Calculated properties

With r2SCAN with HSE06 band edges, we obtain for the point defect Cr_Al in ordered In₀.₁₂₅Al₀.₈₇₅N (space group Cm, #8) (chemically ordered alloy, 4b site, 4 N neighbors, mean bond length 1.89 Å) (remark: this method missed its lab check on levels) a zero phonon line (hole capture at charge 0) of 2.66 eV, a relaxation energy (hole capture at charge 0) of 0.73 eV, a mean phonon energy (hole capture at charge 0) of 80 meV, a lower bound on the Huang Rhys factor (hole capture at charge 0) of 9.1, a classical barrier to nonradiative capture (hole capture at charge 0) of 1.29 eV and an emission width at 300 K (hole capture at charge 0) of 0.59 eV.
Calculations on Pd on Zr's site in monoclinic ZrO2 (space group P21/c) with r2SCAN with HSE06 band edges (remark: a charge may not be stable) yield a zero phonon line (electron capture at charge -1) of 2.70 eV, a relaxation energy (electron capture at charge -1) of 1.85 eV, a mean phonon energy (electron capture at charge -1) of 38 meV, a classical barrier to nonradiative capture (electron capture at charge -1) of 0.10 eV and an emission width at 300 K (electron capture at charge -1) of 0.79 eV.
With DD-RSH-CAM, we obtain for the point defect Niᵢ in cubic strontium titanate (remark: a lower state may be missing; this method missed its lab check on levels) a zero phonon line (hole capture at charge +1) of 3.15 eV, a relaxation energy (hole capture at charge +1) of 1.52 eV, a mean phonon energy (hole capture at charge +1) of 66 meV, a lower bound on the Huang Rhys factor (hole capture at charge +1) of 23.1, a classical barrier to nonradiative capture (hole capture at charge +1) of 0.43 eV and an emission peak if radiative (hole capture at charge +1) of 1.63 eV.
Calculations on the point defect H_Ge in ordered Ge₀.₂₅Si₀.₇₅ (space group P4̄m2, #115) (atomically ordered alloy) with r2SCAN with HSE06 band edges (remark: a less sure level; this method missed its lab check on levels) yield a zero phonon line (hole capture at charge -1) of 0.74 eV, a relaxation energy (hole capture at charge -1) of 0.27 eV, a mean phonon energy (hole capture at charge -1) of 37 meV, a lower bound on the Huang Rhys factor (hole capture at charge -1) of 7.4, a classical barrier to nonradiative capture (hole capture at charge -1) of 0.20 eV and an emission width at 300 K (hole capture at charge -1) of 0.30 eV.
With r2SCAN with HSE06 band edges, we obtain for the point defect Si_O in rutile germanium dioxide (remark: an unsure finite-size correction) a zero phonon line (hole capture at charge +2) of 2.19 eV, a relaxation energy (hole capture at charge +2) of 0.96 eV, a mean phonon energy (hole capture at charge +2) of 76 meV, a lower bound on the Huang Rhys factor (hole capture at charge +2) of 12.6, a classical barrier to nonradiative capture (hole capture at charge +2) of 0.39 eV and an emission width at 300 K (hole capture at charge +2) of 0.67 eV.
With r2SCAN with HSE06 band edges, we obtain for I on As's site in zinc-blende AlAs (space group F-43m) (remark: a charge may not be stable) a zero phonon line (hole capture at charge +1) of 1.64 eV, a relaxation energy (hole capture at charge +1) of 0.57 eV, a mean phonon energy (hole capture at charge +1) of 25 meV, a lower bound on the Huang Rhys factor (hole capture at charge +1) of 22.8, a classical barrier to nonradiative capture (hole capture at charge +1) of 0.50 eV and an emission width at 300 K (hole capture at charge +1) of 0.42 eV.
Calculations on the point defect Moᵢ in zinc-blende gallium phosphide (space group F4̄3m, #216) with r2SCAN with HSE06 band edges (remark: a lower state may be missing) yield a zero phonon line (electron capture at charge +1) of 1.30 eV, a relaxation energy (electron capture at charge +1) of 0.17 eV, a mean phonon energy (electron capture at charge +1) of 31 meV, a lower bound on the Huang Rhys factor (electron capture at charge +1) of 5.4, a classical barrier to nonradiative capture (electron capture at charge +1) of 1.91 eV and an emission width at 300 K (electron capture at charge +1) of 0.23 eV.
With DD-RSH-CAM, we obtain for Mo on Sc's site in cubic Sc2O3 (space group Ia-3) (on the 8a site with 6 O neighbours at a mean 2.12 Å) a zero phonon line (hole capture at charge 0) of 3.83 eV, a relaxation energy (hole capture at charge 0) of 1.14 eV, a mean phonon energy (hole capture at charge 0) of 76 meV, a lower bound on the Huang Rhys factor (hole capture at charge 0) of 15.0, a classical barrier to nonradiative capture (hole capture at charge 0) of 1.59 eV and an emission peak if radiative (hole capture at charge 0) of 2.69 eV.
With HSE06, we obtain for the point defect Na_C in 4H-silicon carbide (space group P6₃mc, #186) (Wyckoff 2b site, 4-fold coordinated by Si, mean neighbour distance 1.88 Å) a zero phonon line (hole capture at charge +1) of 1.58 eV, a relaxation energy (hole capture at charge +1) of 0.42 eV, a mean phonon energy (hole capture at charge +1) of 57 meV, a classical barrier to nonradiative capture (hole capture at charge +1) of 0.79 eV, an emission peak if radiative (hole capture at charge +1) of 1.16 eV and an emission width at 300 K (hole capture at charge +1) of 0.41 eV.
Calculations on the point defect Na_Al in cubic aluminum phosphide with r2SCAN with HSE06 band edges + a polaron self-interaction correction yield a zero phonon line (electron capture at charge -1) of 0.82 eV, a relaxation energy (electron capture at charge -1) of 0.35 eV, a mean phonon energy (electron capture at charge -1) of 40 meV, a lower bound on the Huang Rhys factor (electron capture at charge -1) of 8.7, a classical barrier to nonradiative capture (electron capture at charge -1) of 0.16 eV and an emission width at 300 K (electron capture at charge -1) of 0.35 eV.
With r2SCAN+rVV10 with HSE06 band edges, we obtain for the point defect Ru_Mo in alpha-molybdenum ditelluride a zero phonon line (hole capture at charge 0) of 0.62 eV, a relaxation energy (hole capture at charge 0) of 0.14 eV, a mean phonon energy (hole capture at charge 0) of 15 meV, a lower bound on the Huang Rhys factor (hole capture at charge 0) of 9.5, a classical barrier to nonradiative capture (hole capture at charge 0) of 0.40 eV and an emission width at 300 K (hole capture at charge 0) of 0.20 eV.
Calculations on the point defect Ti_Mg in ordered Mg₀.₁₂₅Zn₀.₈₇₅Se (space group F4̄3m, #216) (atomically ordered alloy) with r2SCAN with HSE06 band edges (remark: this method missed its lab check on levels) yield a zero phonon line (hole capture at charge 0) of 1.64 eV, a relaxation energy (hole capture at charge 0) of 0.27 eV, a mean phonon energy (hole capture at charge 0) of 25 meV, a lower bound on the Huang Rhys factor (hole capture at charge 0) of 11.0, a classical barrier to nonradiative capture (hole capture at charge 0) of 1.71 eV and an emission width at 300 K (hole capture at charge 0) of 0.29 eV.
With r2SCAN with HSE06 band edges, we obtain for interstitial Au in cubic Y2O3 (space group Ia-3) (remark: a lower state may be missing; the carriers may be the host's own; an unsure finite-size correction) a zero phonon line (electron capture at charge +3) of 4.46 eV, a relaxation energy (electron capture at charge +3) of 1.42 eV, a mean phonon energy (electron capture at charge +3) of 64 meV, a lower bound on the Huang Rhys factor (electron capture at charge +3) of 22.3, a classical barrier to nonradiative capture (electron capture at charge +3) of 1.61 eV and an emission width at 300 K (electron capture at charge +3) of 0.77 eV.
Calculations on the point defect Mn_Ga in α-gallium nitride with HSE06 (remark: this method missed its lab check on levels) yield a zero phonon line (electron capture at charge 0) of 1.62 eV, a relaxation energy (electron capture at charge 0) of 0.67 eV, a mean phonon energy (electron capture at charge 0) of 78 meV, a lower bound on the Huang Rhys factor (electron capture at charge 0) of 8.7, a classical barrier to nonradiative capture (electron capture at charge 0) of 0.34 eV and an emission peak if radiative (electron capture at charge 0) of 0.95 eV.
With HSE06, we obtain for the point defect Sb_S in greenockite (cadmium sulfide) (remark: not checked against measurements) a zero phonon line (electron capture at charge 0) of 0.95 eV, a relaxation energy (electron capture at charge 0) of 0.46 eV, a mean phonon energy (electron capture at charge 0) of 22 meV, a lower bound on the Huang Rhys factor (electron capture at charge 0) of 20.7, a classical barrier to nonradiative capture (electron capture at charge 0) of 0.13 eV and an emission peak if radiative (electron capture at charge 0) of 0.49 eV.
With DD-RSH-CAM, we obtain for F on S's site in 2H-WS2 (space group P63/mmc) (remark: this method missed its lab check on levels) a zero phonon line (electron capture at charge +1) of 0.98 eV, a relaxation energy (electron capture at charge +1) of 0.51 eV, a mean phonon energy (electron capture at charge +1) of 25 meV, a lower bound on the Huang Rhys factor (electron capture at charge +1) of 20.6, a classical barrier to nonradiative capture (electron capture at charge +1) of 0.11 eV and an emission peak if radiative (electron capture at charge +1) of 0.47 eV.